DFT results

DFT-HSE06 predicts that a cadmium atom occupying a zirconium lattice site in m-ZrO2 (charge -1, spin 1/2, about C1 symmetry, nucleus: Zr with 7 O at 2.06 to 2.29 Å, 2.15 Å from the atom with the most spin) (remark: this charge is never the stable one; the isotropic part is numerically unsure by about 3 MHz; the isotropic part lacks core polarization) has a ⁹¹Zr isotropic hyperfine coupling constant of 10.4 MHz.